Task: estimate the r2SCAN+rVV10 result for NH2/NH3-terminated GaN(0001) (3:1, one ligand on every top Ga) after HF adsorption at 3.8 nm⁻² (1.05 nm² supercell) (remark: the polar slab has an unscreened field).
Answer: number of cleaved back bonds in the supercell 0